Simulation summary

According to DFT (PBEsol), PtPdZn in I4mm has a resistivity at 300 K of 3.9 μΩ cm. According to DFT (PBEsol), Cd2Zn2STe3 in P3m1 has an elastic constant C44 of 14.25 GPa, a Poisson's ratio (Hill average) of 0.348, a longitudinal speed of sound in a polycrystal of 3.489 km/s, a transverse speed of sound in a polycrystal of 1.683 km/s and an elastic Debye temperature of 184.0 K.